Computed values

| formula | symmetry | case | theory | remark | result |
|---|---|---|---|---|---|
| wadeite-type O9Rb2Si3Ti | - | - | DFT-r2SCAN | - | O c-axis RMS displacement at 298 K 0.104 Å; √⟨u_⊥c²⟩ of O at 298 K 0.094 Å |
| Na2O7P2Pd | C2/c | electron carriers | HSE06 + spin-orbit coupling | The electrons are so heavy that they may hop rather than move in bands, which the calculation assumes | thermoelectric power (TEP) at 300 K with doping of 1e+18 per cubic centimetre -725 uV/K; thermoelectric power (TEP) at 300 K with doping of 1e+19 per cubic centimetre -527 uV/K; thermoelectric power (TEP) at 300 K with doping of 1e+20 per cubic centimetre -329 uV/K; thermoelectric power (TEP) at 300 K with doping of 1e+21 per cubic centimetre -131 uV/K |
| Li4Ca(BO3)2 | Pnnm | - | DFT-r2SCAN | - | Froehlich coupling parameter of the electron polaron 3.40; electron polaron binding energy Ep 225 meV; electron polaron mass 1.3 mₑ; effective LO phonon energy ħω_LO 63 meV |
| AlLa2N3 | C2/c | - | DFT-r2SCAN | - | N a-axis RMS displacement at 298 K 0.092 Å; rms displacement u_rms of N along [010] at T = 298 K 0.084 Å; N c-axis RMS displacement at 298 K 0.079 Å |